Computed values

## third intermediate in the aqueous cleavage of the Ge-O bond of Ge(OH)3-OGe(OH)3 (a cluster model of GeO2) by acid hydrolysis with H3O⁺, 4 further explicit waters, etchant at 1 mol/L, associative path; at this point: adduct
B3LYP-D4/C-PCM results
Ge-O distance (bond to the leaving group): 2.134 Å

## aqueous species Ge(OH)F2–OSiH3, reactant state, dash marks the bond to be attacked
B3LYP-D4/C-PCM results
Ge-O distance (bond to the leaving group): 1.727 Å

## gaseous Ge(OH)(iPr-amd), name: (N,N'-diisopropylacetamidinato)(hydroxo)germanium
ωB97X-D3(BJ) results
Ge-O distance: 1.811 Å
shortest Ge-N distance (center to ligand): 2.058 Å
longest Ge-N distance (center to ligand): 2.065 Å
N-Ge-N angle: 63 degrees
N-Ge-O angle: 98 degrees

## first transition state for hydrolysis of the Ge-O bond of the GeO2 cluster model Ge(OH)3-OGe(OH)3 in aqueous solution, 6 further explicit waters, in pure water, associative path; at this point: Ge-O forms
B3LYP-D4/C-PCM results
Ge-O distance (bond to the leaving group): 1.791 Å
magnitude of the imaginary frequency: 107 cm-1
Ge-O distance (forming bond): 2.415 Å
angle between the forming bond and the bond to the leaving group: 84 degrees

## fourth transition state in the aqueous cleavage of the Ge-O bond of Ge(OH)3-OSiH3 (a cluster model of SiGe's oxide) by water, 6 further explicit waters, in pure water, associative path; at this point: Ge-O breaks
B3LYP-D4/C-PCM results
Ge-O distance (bond to the leaving group): 2.368 Å
magnitude of the imaginary frequency: 82 cm-1

## first reaction intermediate formed when the HF2⁻ ion cleaves the Ge-O bond of Ge(OH)3-OGe(OH)3 (a model cluster for GeO2) in aqueous solution, 4 further explicit waters, etchant at 1 mol/L, associative path; at this point: adduct
B3LYP-D4/C-PCM results
Ge-O distance (bond to the leaving group): 1.901 Å
Ge-F distance (new bond): 1.879 Å
angle between the new bond and the bond to the leaving group: 176 degrees